First-principles data

Within TASK, an O vacancy near the monoclinic-HfO2(001)/amorphous-SiO2 interface (6.2 Å into the a-SiO2 from interface 1) (remark: one site in one model; shallow levels aren't counted; includes a wider rearrangement of the stack) is found to have a preferred charge state with E_F at the top of the valence band of monoclinic HfO2 of 2 e.